{"compound": "Ga2Al3N3P2", "space_group": "R3m", "method": "SevenNet-0 (machine-learned potential)", "formation energy [eV per atom]": -0.6}
{"compound": "W3Ni", "space_group": "Fm-3m", "method": "DFT-PBEsol", "formation energy [eV per atom]": 0.3}
{"compound": "Al2Cr3B2", "space_group": "Cmmm", "method": "optPBE-vdW", "remark": "not the ground state; doubtful: it includes the strain energy of another functional's geometry", "formation energy [eV per atom]": -0.3}
{"compound": "In2AlSe4", "space_group": "P-42c", "method": "DFT-HSE06", "remark": "doubtful: it includes the strain energy of another functional's geometry", "formation energy [eV per atom]": -0.6}
{"compound": "SnScN2", "space_group": "P4/mmm", "method": "DFT-r2SCAN", "formation energy [eV per atom]": -0.7}
{"compound": "CaSc2CSn", "space_group": "P4/mmm", "method": "DFT-r2SCAN", "formation energy [eV per atom]": -0.7}
{"compound": "Ga2TlAg3Te6", "space_group": "I-4", "method": "DFT-PBEsol", "formation energy [eV per atom]": -0.2}
{"compound": "TaCa2ScO6", "space_group": "P4/mmm", "method": "DFT-PBEsol", "formation energy [eV per atom]": -3.1}
{"compound": "CdCu2SiSe4", "space_group": "I-42m", "method": "rSCAN", "formation energy [eV per atom]": -0.5}
{"compound": "ordered Ge0.8Sn0.2S0.8Te0.2", "space_group": "R3m", "method": "rev-vdW-DF2", "formation energy [eV per atom]": -0.4}
{"compound": "B4NP2Sb", "space_group": "Pm", "method": "DFT-PBEsol", "formation energy [eV per atom]": 0.1}
{"compound": "Gd3O", "space_group": "P6322", "method": "DFT-r2SCAN", "formation energy [eV per atom]": -1.5}
{"compound": "AlIrVLi", "space_group": "F-43m", "method": "DFT-PBEsol", "formation energy [eV per atom]": -0.6}
{"compound": "Ag2Ba2Te2Se", "space_group": "C2/m", "method": "DFT-r2SCAN", "formation energy [eV per atom]": -1.3}
{"compound": "CsCl-type RuV", "system": "relaxed from the CsCl structure type", "method": "DFT (LDA)", "formation energy [eV per atom]": -0.2}
{"compound": "Ga2NbZr3C2", "space_group": "P-3m1", "system": "17% unlike-species pairs, P-3m1 ordering", "method": "DFT-r2SCAN", "formation energy [eV per atom]": -0.8}
{"compound": "ordered Al0.5Ga0.5S", "space_group": "Cm", "method": "SevenNet-l3i5+D3(BJ) (machine-learned potential)", "formation energy [eV per atom]": -0.8}
{"compound": "GaSr3", "space_group": "P4/mmm", "method": "DFT-r2SCAN", "formation energy [eV per atom]": -0.2}
{"compound": "Cr3CP", "space_group": "Cmcm", "method": "SevenNet-0 (machine-learned potential)", "formation energy [eV per atom]": -0.4}
{"compound": "AgPdRhZr", "space_group": "Pmmm", "method": "PET-OMat-S (machine-learned potential)", "formation energy [eV per atom]": -0.6}
{"compound": "ordered NiMoSi1.5Ge0.5", "space_group": "P4mm", "method": "RPA@r²SCAN", "formation energy [eV per atom]": -0.1}
{"compound": "ZrCaO3", "space_group": "I4/mcm", "observed": "ZrCaO3 (perovskite, Pnma): formation enthalpy = -1766.9 kJ/mol (298.15 K)", "method": "DFT-PBEsol", "formation energy [eV per atom]": -3.3}
{"compound": "ScCrO4", "space_group": "Cmcm", "method": "DFT-PBEsol", "formation energy [eV per atom]": -2.5}
{"compound": "AuLi4", "space_group": "I4/m", "method": "DFT (LDA)", "remark": "doubtful: it includes the strain energy of another functional's geometry", "formation energy [eV per atom]": -0.3}